A (101)-oriented surface of L-Mg₂NF (F termination above Mg) was studied in r2SCAN, where its surface energy equals 1.07 J m⁻².